Calculated properties

shorted capacitor of polar (Pca21) ZrO2 (001) on Ti-ended TiN(111) and under Mo(110), 8 cation planes thick, rock-salt TiN and bcc Mo strained to fit the film, abrupt single-domain model, polarization counted from cubic fluorite, polarized toward the top interface by r2SCAN+rVV10 (remark: not checked against measurements) → out-of-plane polarization in the film's middle as a share of the bulk's 109 %
short-circuited IrO$_2$(100)/Pca2_1-Hf$_{0.5}$Zr$_{0.5}$O$_2$(001)/IrO$_2$(100) heterostructure with each electrode terminated by its O plane, 10 cation planes thick, ordered alloy, rutile IrO2 strained to fit the film, abrupt single-domain model, polarization counted from cubic fluorite by r2SCAN+rVV10 (remark: not checked against measurements; the film became distorted at an interface) → out-of-plane polarization in the film's middle as a share of the bulk's 68 %
a shorted capacitor of polar (Pca21) Hf0.5Zr0.5O2 (001) between Ta-ended TaN(111) electrodes, 8 cation planes thick, ordered alloy, rock-salt TaN strained to fit the film, abrupt single-domain model, polarization counted from cubic fluorite, with 1 O added for each outermost cation at its top interface, polarized away from the top interface by r2SCAN+rVV10 (remark: not checked against measurements) → out-of-plane polarization in the film's middle as a share of the bulk's 114 %
(001)-oriented polar orthorhombic HfO$_2$ (space group Pca2_1) between short-circuited (110)-oriented molybdenum electrodes, 8 cation planes thick, bcc Mo strained to fit the film, abrupt single-domain model, polarization counted from cubic fluorite, with 1/2 O removed for each outermost cation at its top interface, polarized away from the top interface by r2SCAN+rVV10 (remark: not checked against measurements) → out-of-plane polarization in the film's middle as a share of the bulk's 108 %